At the AM05 level, a substitutional manganese impurity at the copper site (Mn_Cu) in BaCu2O2 (I4_1/amd) (1 in 12) shows a net spin magnetisation per cell of 4 μB and a largest single-site spin moment (m_max) of 3.815 μB.

At the optB88-vdW level, a neutral strontium-on-tantalum antisite defect (Sr_Ta) in Ba3SrTa2O9 (P6_3/m) (30-atom cell) shows a net spin magnetisation per cell of 3.001 μB and a largest single-site spin moment (m_max) of 0.755 μB.

At the PBEsol level, a neutral vacancy on the lead sublattice (V_Pb) in rock-salt lead monotelluride (Fm-3m) (32-atom cell) (remark: doubtful) shows a net spin magnetisation per cell of 0.484 μB and a largest single-site spin moment (m_max) of 0.037 μB.

At the PBEsol level, a substitutional lead impurity at the bismuth site (Pb_Bi) in AgBiF4 (I4_1md) (1 in 4) shows a net spin magnetisation per cell of 1 μB and a largest single-site spin moment (m_max) of 0.294 μB.